Calculated properties

When a complex of F in an interstitial position and H in an interstitial position (F_i–H_i) in monoclinic hafnium(IV) oxide (spin state with total moment 1 μB for defect charge -1 and 0 μB for defect charge -2, metastable form of the defect at charge -2) is calculated with hybrid DFT (HSE06) (remark: one charge is never the lowest (negative U); the pair isn't bound at some charges; one charge would lose its carrier to a band), the ΔQ (-1/-2) is 2.12 amu^½ Å and the maximum atomic displacement between charge states -1 and -2 is 0.13 Å.